Computed values

Within r2SCAN+rVV10, Cd4MnIn2Te8 (I-4m2) is found to have a shear modulus of 14 GPa and a tensile modulus of 37 GPa.
Within r²SCAN, Zr8C4N3 (C2/m) is found to have a shear modulus of 153 GPa and a tensile modulus of 373 GPa.
Ni1 Sr4 (Cmcm) was studied in r2SCAN+rVV10, where its shear modulus equals 10 GPa and its tensile modulus equals 24 GPa.
As1 Sr2 (I4/mmm) was studied in r2SCAN+rVV10, where its shear modulus equals 26 GPa and its tensile modulus equals 62 GPa.
Within r2SCAN+rVV10, Cu2 Ge1 Hg1 S3 Te1 (Cm) is found to have a shear modulus of 25 GPa and a tensile modulus of 68 GPa.
Ir5 Mn1 (Cmmm) was studied in r²SCAN, where its shear modulus equals 194 GPa and its tensile modulus equals 481 GPa.
Within r²SCAN, Ge2 Ni1 Pd1 (Pmc21) is found to have a shear modulus of 61 GPa and a tensile modulus of 159 GPa.
Within r²SCAN, O12 Ra4 Ru3 Zr1 (R-3m) is found to have a shear modulus of 61 GPa and a tensile modulus of 159 GPa.
Ho1 Se3 Tl3 (P21/m) was studied in r2SCAN+rVV10, where its shear modulus equals 12 GPa and its tensile modulus equals 31 GPa.
ilmenite-type ZnTiO3 (R-3) was studied in r2SCAN+U, where its shear modulus equals 62 GPa and its tensile modulus equals 168 GPa.
O7 P2 Tl4 (P-3m1) was studied in r2SCAN+rVV10, where its shear modulus equals 18 GPa and its tensile modulus equals 48 GPa.
MgTiRh (P4/nmm) was studied in r²SCAN, where its shear modulus equals 68 GPa and its tensile modulus equals 167 GPa.
Within r²SCAN, Co1 Ge2 Zr3 (Pnma) is found to have a shear modulus of 71 GPa and a tensile modulus of 180 GPa.
Heusler Co2TiAl (Fm-3m) was studied in r²SCAN, where its shear modulus equals 123 GPa and its tensile modulus equals 299 GPa.
Within r2SCAN+U, double perovskite LiLa2RuO6 is found to have a shear modulus of 60 GPa and a tensile modulus of 151 GPa.
Ag1 Co7 Ge8 Te8 (P1) was studied in r²SCAN, where its shear modulus equals 58 GPa and its tensile modulus equals 145 GPa.
Ta5Ru (C2/m) was studied in r²SCAN, where its shear modulus equals 88 GPa and its tensile modulus equals 233 GPa.
Bi3 Ge6 O18 Pd1 (P1) was studied in r²SCAN, where its shear modulus equals 30 GPa and its tensile modulus equals 73 GPa.
orthorhombic PdS2 was studied in r²SCAN, where its shear modulus equals 24 GPa and its tensile modulus equals 59 GPa.
Within r2SCAN+rVV10, α-Ga4GeO8 (C2/m) is found to have a shear modulus of 82 GPa and a tensile modulus of 214 GPa.
Within r²SCAN, Al4 Ni2 Sc3 (P-6) is found to have a shear modulus of 60 GPa and a tensile modulus of 152 GPa.
Within PBEsol, Sn3 Sr5 (I4/mcm) is found to have a shear modulus of 19 GPa and a tensile modulus of 47 GPa.
C3 N2 Zr8 (C2/m) was studied in r2SCAN+rVV10, where its shear modulus equals 99 GPa and its tensile modulus equals 247 GPa.
Within r²SCAN, B2 ScPd is found to have a shear modulus of 40 GPa and a tensile modulus of 109 GPa.
Within r²SCAN, Au16 Cr1 Y15 (Fm-3m) is found to have a shear modulus of 30 GPa and a tensile modulus of 81 GPa.
Within r2SCAN+rVV10, Cs1 F6 Sb1 (R-3) is found to have a shear modulus of 8 GPa and a tensile modulus of 21 GPa.
Within r²SCAN, Al17 La2 (R-3m) is found to have a shear modulus of 31 GPa and a tensile modulus of 83 GPa.
I1 Ir2 La4 (R-3m) was studied in r2SCAN+rVV10, where its shear modulus equals 16 GPa and its tensile modulus equals 41 GPa.
Ir1 Na1 Se2 (R-3m) was studied in r2SCAN+rVV10, where its shear modulus equals 36 GPa and its tensile modulus equals 91 GPa.
Within r²SCAN, Ag1 Sb1 Se1 (Pnma) is found to have a shear modulus of 11 GPa and a tensile modulus of 31 GPa.
Within PBEsol, Bi2 O6 Sr1 (P-31m) is found to have a shear modulus of 36 GPa and a tensile modulus of 93 GPa.
Within r2SCAN+rVV10, Ag1 Ga1 Se3 Zn1 (I-42d) is found to have a shear modulus of 21 GPa and a tensile modulus of 57 GPa.